- Zn3O2S [Imm2]: PBE+D3+U calculated energy gap 0.76 eV